Computed values

| formula | space group | case | experimental value | functional | remark | electron affinity [eV] |
|---|---|---|---|---|---|---|
| rock salt MgS | Fm-3m, no. 225 | (001) surface, 7.8 Å film | - | RPBE+D3 | - | 2.53 |
| orthorhombic Sb2Te3 | Pnma, no. 62 | free-standing 2D crystal, 1 layer | - | HSE06@PBE | - | 3.83 |
| triclinic Re3Se4Cl | P-1, no. 2 | free-standing 2D crystal, 2 layers | - | HSE06@PBE | - | 4.90 |
| monoclinic BaNCSCl | P21/m, no. 11 | (010) surface, 6.9 Å film | - | PBE | - | 1.40 |
| Li3Sb | P63/mmc | (11-20) surface, 11.4 Å film | Li3Sb (hexagonal, P63/mmc): electron affinity 2.9 eV (n-type) | HSE06@PBE | - | 3.35 |
| In3Ga2P2As3 | R3m | (11-20) surface, 8.2 Å film | - | r2SCAN | - | 3.83 |
| wurtzite InSb | P63mc | (11-20) surface, 9.4 Å film | InSb (zincblende, F-43m): electron affinity 4.59 eV (298 K) | PBE+D3 | - | 3.71 |
| rhombohedral Ga2S3 | R-3, no. 148 | (11-20) surface, 6.2 Å film | - | RPBE+D3 | doubtful: the cells may differ in a second way, such as a distortion that only some of them made, so their differences needn't come from the stated change | 4.04 |
| rhombohedral Al4PAs2Sb | R3m, no. 160 | (11-20) surface, 6.1 Å film | - | PBE | - | 5.00 |
| rhombohedral Sb2Se2Te | R-3m, no. 166 | free-standing 2D crystal, 1 layer | - | PBE+D3(BJ) | - | 4.59 |
| HgZnSSe | P3m1 | (11-20) surface, 6.1 Å film | - | HSE06 | - | 3.82 |
| trigonal YNaOS | P3m1, no. 156 | (11-20) surface, 4.2 Å film | - | PBEsol | - | 2.20 |
| Sc2O3 | R-3 | (11-20) surface, 8.1 Å film | - | PBEsol | - | 2.74 |
| orthorhombic ZnSb | Pbca, no. 61 | (001) surface, 12.1 Å film | - | HSE06@PBE | - | 4.10 |
| LiZnPS4 | I-4 | (100) surface, 5.7 Å film | - | HSE06@PBE | - | 3.20 |
| orthorhombic MoSeTe | Pmma, no. 51 | free-standing 2D crystal, 1 layer | - | HSE06@PBE | - | 3.35 |
| wurtzite CdTe | P63mc, no. 186 | (10-10) surface, 12.1 Å film | CdTe (cubic, F-43m): electron affinity 4.28 eV | PBEsol | - | 4.09 |
| orthorhombic ordered Sn0.5Si0.5O2 | Cmmm, no. 65 | (010) surface, 6.4 Å film | - | PBEsol | - | 5.94 |
| orthorhombic CsPbBr3 | Pnma | (010) surface, 9.1 Å film | - | PBEsol+D3(BJ) | - | 2.75 |
| tetragonal YScN2 | P4/mmm, no. 123 | (110) surface, 4.7 Å film | - | PBEsol | - | 2.56 |
| LiF | Fm-3m | (001) surface, 10.0 Å film | LiF (Fm-3m): electron affinity 1 eV (nanostructure, 15 nm nanocrystalline film on Si(001), not epitaxial, (e) | rSCAN | - | 0.45 |
| tetragonal LiAlO2 | P41212, no. 92 | (001) surface, 4.7 Å film | - | PBEsol | - | 2.60 |
| Al2CTe | - | thin film exposing the (11-20) face, about 7 Å thick (on the ordered crystal's own axes) | - | WC | - | 3.94 |
| monoclinic ordered GeS0.5Se0.5 | P21/m, no. 11 | free-standing 2D crystal, 1 layer | - | PW91 | - | 3.36 |
| β-Si3N4 | P63/m, no. 176 | (0001) surface, 4.4 Å film | Si3N4 (amorphous): electron affinity 2 eV | PBE0@PBE | - | 3.72 |
| InAlO3 | Cc | (010) surface, 12.3 Å film | - | PBE | - | 4.42 |
| tetragonal NaLuO2 | I41/amd, no. 141 | (001) surface, 7.5 Å film | - | HSE06 | - | 1.35 |
| Ge-I | - | (111) surface, 6.7 Å film, hydrogen-capped | - | HSEsol | - | 3.85 |
| trigonal Na2LiGa3S3Se3 | P31m, no. 157 | (10-10) surface, 5.6 Å film | - | PBEsol | doubtful: the cells may differ in a second way, such as a distortion that only some of them made, so their differences needn't come from the stated change | 3.26 |
| BN | P-6m2 | sheet, 1 layer | BN (cubic, F-43m): electron affinity -0.3 eV | rev-vdW-DF2 | - | 1.60 |
| MgCd3S4 | P21/m | (010) surface, 3.8 Å film | - | r2SCAN | - | 4.06 |
| rhombohedral Sb | R-3m, no. 166 | (11-20) surface, 6.6 Å film | - | PBE | - | 4.39 |